At the PET-MAD-S 1.6 (machine-learned potential) level, a Sb substitutional on As (Sb_{As}) (site 1 of 2) in Y₈SiAs₄S₃ (No. 166) (site fraction 1/8) shows a ΔE_sub of 1.03 eV.
At the DFT (r2SCAN) level, La₂PAs (No. 123) shows an enthalpy of formation of -1.84 eV/atom.
According to DFT (r2SCAN), the (100) surface of Ga3Al2P3Sb2 (Imm2) (6.1 Å film) has a computed energy band gap of 0.54 eV.
According to DFT (r2SCAN), Ca2In8Sn (Cmmm) has an average DOS within approximately ±0.4 eV of the Fermi level of 0.460 states/eV per atom.
According to DFT (LDA), a Zn substitutional on Mn (Zn_{Mn}) in BaSrMn₂O₅ (No. 123) (site fraction 1/8) (remark: not the ground state) has an average DOS within approximately ±0.4 eV of the Fermi level of 0.235 states/eV per atom, a near-E_F spin polarization of 35.09 %, a net spin magnetic moment per cell of 26.78 μB and a largest atomic spin magnetic moment of 3.449 μB.
At the DFT (PBEsol) level, a Si substitutional on As (Si_{As}) in InGa₅P₄As₂ (No. 21) (site fraction 1/4) shows a ΔE_sub of 1.36 eV.
According to N12, an Al substitutional on Ge (Al_{Ge}) in Heusler FeCo₂Ge (No. 225) (site fraction 1/8) (remark: doubtful: it includes the strain energy of another functional's geometry) has a ΔE_sub of -0.51 eV.
At the hybrid DFT (HSE06) level, MnNi₂Al₃ (No. 123) shows a net spin moment of 0.53 μB/atom.
At the DFT (r2SCAN) level, the Ca₂SnO₄ (100) surface (No. 55) (slab thickness = 8.6 Å) shows a CBM depth below vacuum of 3.67 eV.
At the HISS level, KLiS (No. 129) shows a computed smallest direct gap of 4.700 eV.
At the DFT (PBEsol) level, Sr₃CaZn₂ (No. 99) shows a mean atomic volume of 33.7 Å3/atom.
According to DFT (r2SCAN), neutral Cr on the Cu site (Cr_{Cu}) in CuCrS₂ (No. 160) (28-atom supercell) has a net spin magnetic moment per cell of 24.02 μB and a largest atomic spin magnetic moment of 3.244 μB.
At the DFT (r2SCAN) level, the HgZn₃STe₃ (010) surface (No. 38) (slab thickness = 17.0 Å) shows a CBM depth below vacuum of 4.88 eV.
At the DFT (r2SCAN) level, the Mg₅Sb (100) surface (No. 65) (slab thickness = 6.6 Å) shows a computed energy band gap of 0.00 eV.
At the vdW-DF3-opt2 level, the ZnAl₄As₄Se (11-20) surface (No. 160) (slab thickness = 8.0 Å) shows a CBM depth below vacuum of 4.26 eV.
At the DFT (PBEsol) level, a neutral vacant O site (Va_{O}) (next to 2 Fe and 1 Zr) in Fe₂ZrO₅ (No. 63) (48-atom supercell, referenced to the pure elements) (remark: doubtful) shows a ΔE_f of 3.36 eV.
According to DFT (LDA), the (11-20) surface of Al4PAsSb2 (P3m1) (8.3 Å film) has a VBM depth below vacuum of 5.32 eV.
At the DFT (PBEsol) level, the (001) surface of Zr8Si (I4/mmm) (6.3 Å film) shows a computed energy band gap of 0.00 eV.
According to mBEEF, the (110) surface of NbNiSn (F-43m) (10.5 Å film) (remark: doubtful: it includes the strain energy of another functional's geometry) has a surface energy per unit area of 1.49 J/m^2.
At the MACE-MPA-0 (machine-learned potential) level, Cs₃K₂RbS₆ (No. 44) (remark: doubtful: it relaxed to a cell whose proportions differ from the given one's by over 8%) shows a transverse wave speed c_T in a polycrystalline solid of 1.425 km/s and a Debye temperature from elastic wave velocities of 139.3 K.
According to DFT (LDA), the HfMoSb₄ (010) surface (No. 8) (slab thickness = 7.2 Å) (remark: doubtful: it includes the strain energy of another functional's geometry) has a surface energy per unit area of 1.47 J/m^2.
According to DFT (PBEsol), SnHg₃S₄ (No. 121) has a conduction-band effective mass of 0.29 m_e.
At the SCAN+rVV10 level, the SrSnTeO₆ (11-20) surface (No. 149) (slab thickness = 10.7 Å) (remark: doubtful: it includes the strain energy of another functional's geometry) shows a surface energy per unit area of 1.48 J/m^2.
At the DFT (r2SCAN) level, Ti₂Mo₂C₃ (No. 2) shows a mean atomic volume of 11.5 Å3/atom.